- N(Si)2 dangling-bond defect near the Si(001)/Si3N4 interface, 0.1 Å into the amorphous Si3N4 from interface 1, total charge 0, reaction: N-H → bare N + H in a nearby bond: HSE06 (remark: one path at one site in one model; not checked against measurements) E_a,fwd 2.48 eV, activation energy for the reverse reaction, E_a,r 0.76 eV, energy of the final state relative to the initial state 1.72 eV